First-principles data

Formula, Case, Functional, Remark, Result
"thermal ALD, film: CoSi2, starting surface: CoSi2(111), Si-terminated, pulse sequence: CoCl2, Si2Cl6, H2", "doses: 10 Pa for 2 s then 100 Pa for 10 s then 100 Pa for 10 s, with 5 s purges", a mean-field microkinetic model on rev-vdW-DF2 (worse than guessing on published processes), "this model missed its lab check; growth from the precursor alone may be false; some by-products' volatility is assumed; saturation is unsure, as dense layers rebuild the surface; self-limited growth, off the film's composition", net Co loading per cycle at T = 300 °C 5.2 atoms/nm²; net Si loading per cycle at T = 300 °C 0.00 atoms/nm²
CoH(PF3)4/SiH2I2 thermal ALD of CoSi (CoH(PF3)4 dosed first) on Co/Si-terminated CoSi(100), "doses: 10 Pa for 2 s then 100 Pa for 10 s, with 5 s purges", a mean-field microkinetic model on RPBE//rev-vdW-DF2 (worse than guessing on published processes), "this model missed its lab check; growth from the precursor alone may be false; no growth of CoSi; that may be false, as this functional puts deposition too far uphill", net Co loading per cycle at T = 400 °C 0.00 atoms/nm²; net Si loading per cycle at T = 400 °C 0.00 atoms/nm²
"thermal ALD of Co on Co(0001) from CoCl2, then H2O", "doses: 10 Pa for 2 s then 100 Pa for 10 s, with 5 s purges", a mean-field microkinetic model on optB88-vdW//rev-vdW-DF2 (worse than guessing on published processes), "this model missed its lab check; growth may be false or begin too cold, as the functionals may put it too far downhill; no growth of Co, with solid Co3O4 favoured; that may be false, as this functional puts deposition too far uphill", net Co loading per cycle at T = 300 °C 0.00 atoms/nm²; net Co loading per cycle at T = 400 °C 0.00 atoms/nm²